Computed values

Co1 Y10 Zn3 (P63/mmc)
functional: r²SCAN
Y–Co nearest-neighbor distance: 2.69 angstrom
Y–Zn nearest-neighbor distance: 3.03 angstrom

Ba2 Cu1 Rh2 (Immm)
functional: r²SCAN
Rh–Cu nearest-neighbor distance: 2.54 angstrom
Ba–Rh nearest-neighbor distance: 3.21 angstrom

Co1 Pt2 Zr5 (Pbam)
functional: r²SCAN
Zr–Co nearest-neighbor distance: 2.44 angstrom
Zr–Pt nearest-neighbor distance: 2.74 angstrom

Ag1 Ba2 In4 Zn3 (P-4m2)
functional: r²SCAN
Zn–In nearest-neighbor distance: 2.74 angstrom
Ag–In nearest-neighbor distance: 2.78 angstrom
Ba–Zn nearest-neighbor distance: 3.64 angstrom

Bi4 La3 Pd3 (I-43d)
functional: r2SCAN+rVV10
Pd–Bi nearest-neighbor distance: 2.84 angstrom
La–Pd nearest-neighbor distance: 3.11 angstrom

Ag1 Ba1 Ga11 (C2/m)
functional: r²SCAN
Ag–Ga nearest-neighbor distance: 2.65 angstrom
Ga–Ga nearest-neighbor distance: 2.65 angstrom
Ba–Ga nearest-neighbor distance: 3.44 angstrom

In1 Sb1 Zr1 (P4/nmm)
functional: r2SCAN+rVV10
Zr–Sb nearest-neighbor distance: 2.94 angstrom
Zr–In nearest-neighbor distance: 3.16 angstrom

NaFeTiO4 (Pmc21)
functional: r2SCAN+U
Ti–O nearest-neighbor distance: 1.93 angstrom
Fe–O nearest-neighbor distance: 2.00 angstrom
Na–O nearest-neighbor distance: 2.38 angstrom

Pd3 Sb2 Y1 (C2/m)
functional: r²SCAN
Pd–Sb nearest-neighbor distance: 2.57 angstrom
Y–Pd nearest-neighbor distance: 3.11 angstrom
Y–Sb nearest-neighbor distance: 3.22 angstrom

NbO2 (P2/c)
functional: r²SCAN
Nb–O nearest-neighbor distance: 1.91 angstrom

Cu2 Gd1 In1 O4 (P-3m1)
functional: r²SCAN
Cu–O nearest-neighbor distance: 1.81 angstrom
In–O nearest-neighbor distance: 2.23 angstrom
Gd–O nearest-neighbor distance: 2.29 angstrom

Al2 C1 Ca1 Fe2 (P4/mmm)
functional: r²SCAN
Fe–C nearest-neighbor distance: 1.95 angstrom
Fe–Al nearest-neighbor distance: 2.48 angstrom
Ca–C nearest-neighbor distance: 2.87 angstrom

Cl1 F4 Rb5 (C2/m)
functional: r2SCAN+rVV10
Rb–F nearest-neighbor distance: 2.75 angstrom
Rb–Cl nearest-neighbor distance: 3.09 angstrom

Ba1 Po1 S3 (Pnma)
functional: r2SCAN+rVV10
Po–S nearest-neighbor distance: 2.51 angstrom
Ba–S nearest-neighbor distance: 3.22 angstrom

Cr3 Mo2 V1 (Cmmm)
functional: r²SCAN
Mo–Cr nearest-neighbor distance: 2.57 angstrom
V–Cr nearest-neighbor distance: 2.58 angstrom

H4 K1 Mg1 Rb1 (Cmcm)
functional: r²SCAN
Mg–H nearest-neighbor distance: 1.97 angstrom
K–H nearest-neighbor distance: 2.81 angstrom
Rb–H nearest-neighbor distance: 2.89 angstrom

K2AgNbS4 (Fddd)
functional: r2SCAN+rVV10
Nb–S nearest-neighbor distance: 2.30 angstrom
Ag–S nearest-neighbor distance: 2.50 angstrom
K–S nearest-neighbor distance: 3.34 angstrom

Ag1 Cs1 Hg1 Se2 (Cmme)
functional: r2SCAN+rVV10
Ag–Se nearest-neighbor distance: 2.47 angstrom
Hg–Se nearest-neighbor distance: 2.73 angstrom
Cs–Se nearest-neighbor distance: 3.67 angstrom

Bi3 I3 O4 Sr1 (I4mm)
functional: r2SCAN+rVV10
Bi–O nearest-neighbor distance: 2.21 angstrom
Sr–O nearest-neighbor distance: 2.48 angstrom
Bi–I nearest-neighbor distance: 3.32 angstrom
Sr–I nearest-neighbor distance: 3.40 angstrom

Bi1 K4 Na2 Sb1 (P-6m2)
functional: r2SCAN+rVV10
Na–Bi nearest-neighbor distance: 3.25 angstrom
Na–Sb nearest-neighbor distance: 3.25 angstrom
K–K nearest-neighbor distance: 3.57 angstrom
K–Sb nearest-neighbor distance: 3.66 angstrom

Al1 Ge5 Zr3 (Amm2)
functional: r²SCAN
Ge–Ge nearest-neighbor distance: 2.63 angstrom
Al–Ge nearest-neighbor distance: 2.69 angstrom
Zr–Ge nearest-neighbor distance: 2.74 angstrom

Ag4 Au2 Sr1 (Cmmm)
functional: r²SCAN
Au–Au nearest-neighbor distance: 2.71 angstrom
Ag–Au nearest-neighbor distance: 2.82 angstrom
Sr–Au nearest-neighbor distance: 3.24 angstrom

CoInSn (F-43m)
functional: r²SCAN
Co–In nearest-neighbor distance: 2.67 angstrom
Co–Sn nearest-neighbor distance: 2.67 angstrom

Ag1 La2 Sn4 Zn3 (P-4m2)
functional: r²SCAN
Zn–Sn nearest-neighbor distance: 2.56 angstrom
Ag–Sn nearest-neighbor distance: 2.77 angstrom
La–Sn nearest-neighbor distance: 3.52 angstrom